{"compound": "Tm3Mg2Al2", "space_group": "Cmmm", "method": "r2SCAN", "reflectance (450 nm) [%]": 54, "reflectance (550 nm) [%]": 55, "reflectance (633 nm) [%]": 55, "reflectance (650 nm) [%]": 55}
{"compound": "Sr3AgN", "space_group": "Pm-3m", "method": "r2SCAN+rVV10", "reflectance (450 nm) [%]": 27, "reflectance (550 nm) [%]": 21, "reflectance (633 nm) [%]": 18, "reflectance (650 nm) [%]": 17}
{"compound": "Ba2Ag4InGe3", "space_group": "P-4m2", "method": "r2SCAN", "reflectance (450 nm) [%]": 37, "reflectance (550 nm) [%]": 44, "reflectance (633 nm) [%]": 58, "reflectance (650 nm) [%]": 60}
{"compound": "Sc2Ni2Zn3", "space_group": "C2/m", "method": "r2SCAN", "reflectance (450 nm) [%]": 52, "reflectance (550 nm) [%]": 51, "reflectance (633 nm) [%]": 56, "reflectance (650 nm) [%]": 56}
{"compound": "luberoite (Pt5Se4)", "method": "r2SCAN", "reflectance (450 nm) [%]": 46, "reflectance (550 nm) [%]": 54, "reflectance (633 nm) [%]": 56, "reflectance (650 nm) [%]": 57}
{"compound": "PtCuAu2", "space_group": "R3m", "method": "r2SCAN", "reflectance (450 nm) [%]": 57, "reflectance (550 nm) [%]": 63, "reflectance (633 nm) [%]": 67, "reflectance (650 nm) [%]": 68}
{"compound": "LaIrIn2Bi", "space_group": "P4/mmm", "method": "r2SCAN+rVV10", "reflectance (450 nm) [%]": 53, "reflectance (550 nm) [%]": 54, "reflectance (633 nm) [%]": 51, "reflectance (650 nm) [%]": 50}
{"compound": "Ba3Mg2Zn4", "space_group": "C2/m", "method": "r2SCAN", "reflectance (450 nm) [%]": 54, "reflectance (550 nm) [%]": 61, "reflectance (633 nm) [%]": 67, "reflectance (650 nm) [%]": 68}